Measurements on GaAs (F-43m) find a = 5.653 Å (cubic).
Task: estimate the r²SCAN result for zinc-blende GaAs (F-43m).
Answer: lattice parameter a 5.666 Å

Task: estimate the GGA-PBEsol result for Ti substituting for Ta (site 2 of 2) in HfTa2NbC4 (Pmm2) (1 in 8).
Answer: DOS within ~0.4 eV of E_F 0.311 states/eV per atom

Q: What does rVV10 give for the PuCoC2(010) surface (Amm2) (9.0 Å slab) (remark: doubtful)?
A: The work function φ is 4.05 eV.

Task: estimate the HSE result for Ti2Pt6CuAg3 (Cm).
Answer: computed VBM–CBM gap 0.00 eV

Task: estimate the r2SCAN+SOC result for Sc5Sb3S (P-31m).
Answer: DOS within ~0.4 eV of E_F 0.681 states/eV per atom

Q: What does SevenNet-0 (machine-learned potential) give for the MoPt2Si2Ge(010) surface (Pmc21) (9.3 Å slab)?
A: The surface energy σ is 1.56 J m⁻².

Q: What does GGA-PBEsol give for Zr substituting for Cu in ilmenite-type CuVO3 (R-3) (1 in 8)?
A: The substitutional energy is -5.35 eV.

Q: What does HSE give for In2Al2AsSb3 (P1)?
A: The computed largest gap near E_F is 0.754 eV and the computed ε(lowest unoccupied) − ε(highest occupied) is 0.754 eV.

Q: What does GGA-PBEsol give for CdAl4As4Se (R3m)?
A: The G_Hill is 33.30 GPa, the Young's modulus (Voigt–Reuss–Hill average) is 85.86 GPa, the C11 is 118.2 GPa, the C12 is 43.97 GPa and the C13 is 38.65 GPa.

Q: What does GGA-PBEsol give for a magnesium-on-indium substitution (next to 12 In) in In7Al (Fm-3m) (1 out of 28) (remark: doubtful)?
A: The DOS within ~0.4 eV of E_F is 0.545 states/eV per atom.

Task: estimate the GAM result for a cobalt-on-copper substitution (site 6 of 6) in Ti3Cu6Al (Amm2) (16.7% Co-doped).
Answer: DOS within ~0.4 eV of E_F 0.686 states/eV per atom, spin polarisation in the vicinity of the Fermi level 13.45 %, net spin magnetization integrated over the cell 0.510 μ_B and maximum local spin moment 0.869 μ_B

Task: estimate the HSE result for a (010) surface slab of Ba3In2Bi4 (slab thickness of about 7 Å, indexed in the ordered cell, In atoms nearest the surface replaced with Ga).
Answer: computed lowest direct band-gap energy E_dir 0.587 eV

Task: estimate the r²SCAN result for a sulfur-on-arsenic substitution in CsAsH (C2/m) (1 out of 12).
Answer: lattice parameter a 12.49 Å, b 5.521 Å, c-axis length 5.300 Å, average distance from the dopant site to its nearest neighbor 1.415 Å and ΔV_atom/V_atom 2.819 %

Q: What does r²SCAN give for a neutral tellurium vacancy (2-fold site) in Pt3Te8 (R-3) (33 atoms/cell)?
A: The DOS within ~0.4 eV of E_F is 0.461 states/eV per atom.

Q: What does HSE give for the HfZrGa2(001) surface (I-4m2) (10.1 Å slab)?
A: The work function φ is 3.07 eV.

Q: What does GGA-PBEsol give for CaPt2Au4 (I4/mmm)?
A: The volume per atom is 18.1 Å³/atom.

Task: estimate the r²SCAN result for a phosphorus-on-oxygen substitution in Ba3NiN2O (P4/mmm) (1 out of 4) (remark: doubtful).
Answer: substitutional energy 4.41 eV

Task: estimate the HSE result for Al2GeSiO7 (Cc).
Answer: lattice parameter a 7.075 Å, b 7.694 Å and c-axis length 9.553 Å

Task: estimate the PET-OMAD-S (machine-learned potential) result for SrCa2MgAu4 (R-3m).
Answer: softest optical mode frequency at q = 0 (negative if unstable) 28.18 cm^-1

Task: estimate the HSEsol result for ZrTaAu8 (Cmmm) (remark: doubtful: the cell and its end members may not have kept one structure).
Answer: alloy formation enthalpy from the I4/mmm parent compounds TaAu4 and ZrAu4 71.89 meV/atom

Task: estimate the r2SCAN+SOC result for the BaSr4Zn(110) surface (P4/mmm) (8.5 Å slab) (remark: doubtful).
Answer: DOS within ~0.2 eV of E_F 1.237 states/eV per atom

Q: What does r²SCAN give for a neutral sodium vacancy in NaHgF3 (R3c) (supercell size: 40 atoms, reference: pure elements)?
A: The defect formation energy is 6.07 eV.

Q: What does optPBE-vdW give for the CaZn2Sb2(110) surface (Amm2) (12.2 Å slab) (remark: doubtful: the cells may differ in a second way, such as a distortion that only some of them made, so their differences needn't come from the stated change)?
A: The CBM depth below vacuum is 3.83 eV.

Task: estimate the HSE result for Zn2Si3O8 (C2/m).
Answer: computed largest gap near E_F 4.964 eV and computed ε(lowest unoccupied) − ε(highest occupied) 4.964 eV